MS0 gives a (001)-oriented surface of LaRhBN in P4/nmm (22.4 Å film) (remark: doubtful: it includes the strain energy of another functional's geometry) a surface energy per unit area of 0.93 J/m2.
PBEsol predicts that PdSnSe4 in P21/c has an average volume per atom of 23.2 Å^3/atom.
MS-B86bl gives a (112̄0)-oriented surface of Ti₂PtCuAl₂ in P6̄m2 (4.3 Å film) (remark: doubtful: it includes the strain energy of another functional's geometry) a surface energy per unit area of 1.82 J/m2.
PBEsol gives a (100)-oriented surface of Mg₇InSn₂ in I4/mmm (4.8 Å film) a work function of 3.73 eV.
HSE06+D3 gives a 2D sheet of orange mercuric iodide in I4₁/amd (2 layers) an ionization energy of 6.89 eV.
HSE12s predicts that a (100)-cut slab of TlCu₃Se₂ (about 14 Å thick, with S for the outermost Se) has an electron affinity (EA) of 3.45 eV.
SOGGA gives a neutral fluorine interstitial in RbClF in I4/mmm (30-atom cell) a total magnetization of the cell of 0.999 μ_B and a maximum local spin moment of 0.394 μ_B.
LDA predicts that a (010)-oriented surface of Y₆Bi₅Te in C2/m (13.2 Å film) has a density of electronic states g(E) within roughly 0.2 eV on either side of the Fermi level of 0.396 states/eV per atom.
TASK gives a 2D sheet of TaPdTe₅ in Cmcm (2 layers) a density of electronic states g(E) within roughly 0.2 eV on either side of the Fermi level of 0.264 states/eV per atom.
HSE12s gives a (001)-cut slab of Y₃AlSe₂ (about 13 Å thick (on the ordered crystal's own axes), with La for the outermost Y) a density of electronic states g(E) within roughly 0.2 eV on either side of the Fermi level of 0.150 states/eV per atom.
PBEsol gives the (100) surface of Rb2KTcO4 in I-4 (12.7 Å film) a surface energy per unit area of 0.22 J/m2.
r²SCAN0 gives a sulfur atom occupying an oxygen lattice site (4-fold site) in KNaGdTaO₅ in P4/nmm (1 in 20) a theoretical largest spacing between adjacent energy levels near the Fermi level of 5.413 eV, a theoretical gap between the highest occupied and lowest unoccupied levels of 5.413 eV, a total magnetization of the cell of 28 μ_B and a maximum local spin moment of 6.967 μ_B.
HSE06 predicts that Mg substituting for Ni (site 2 of 2) in BaNi4O8 in R-3m (1 in 8) has a total magnetization of the cell of 2 μ_B.
BEEF-vdW predicts that a (110)-oriented surface of Ag₉Cu in P4/m (9.0 Å film) has a theoretical electronic band gap of 0.00 eV.
HSE06 gives a (110)-oriented surface of Ni₃Fe in P4/mmm (7.0 Å film) (remark: doubtful) a work function of 4.24 eV.
HSE06+D3 predicts that SiBiTe₃ in P3̄1m has a lattice parameter along the a axis of 7.276 angstrom, a c-axis lattice parameter of 7.384 angstrom, a density ρ of 6.080 g cm⁻³, a nearest-neighbor distance averaged over all atoms of 2.599 angstrom and a mean spacing of neighbouring layers of 7.384 angstrom.